Simulation summary

crystal & space group & theory & elastic constant C33 [GPa] & elastic constant C44 [GPa] & Drude plasma energy (mean over directions) [eV] & Drude plasma energy (in the basal plane) [eV] & Drude plasma energy (along c) [eV] & resistivity times mean free path, ρλ (mean over directions) [10⁻¹⁶ Ω m²] \\
\hline
Sc3PdGa2 & P4/mmm, No. 123 & DFT-PBEsol & 118.7 & 62.58 & 3.431 & 3.594 & 3.080 & 19.79 \\